With HSE06, with r²SCAN's spin-orbit correction, we obtain for Tl2Cu2SnTe4 in Fmm2 a calculated band gap in the photodiode of 0.84 eV.
Calculations on Hg₃ZnS₄ in P4̄3m (wavelength: 355, thickness: 2000, diameter: 50, bias: 3, gap: HSE06, bands: hse06) with HSE06, with r²SCAN's spin-orbit correction yield a calculated band gap in the photodiode of 1.01 eV.
With HSE06, with r²SCAN's spin-orbit correction, we obtain for HfGeO4 in I41/a a calculated band gap in the photodiode of 6.23 eV.
With HSE06, without spin-orbit coupling, we obtain for rock-salt NaCl in Fm3̄m a calculated band gap in the photodiode of 6.46 eV.
Calculations on SnSi7 in P-43m (wavelength: 580, thickness: 600, diameter: 10, bias: 0.5, gap: HSE06, bands: semilocal) with HSE06, with r²SCAN's spin-orbit correction yield a calculated band gap in the photodiode of 0.66 eV.